DFT results

GaAl3Mg2O8 (Cm) was studied in r2SCAN meta-GGA, where its computed energy band gap equals 5.24 eV. ordered Mg0.4Zn0.6Se (I4/mmm) was studied in r2SCAN meta-GGA, where its computed energy band gap equals 0.00 eV.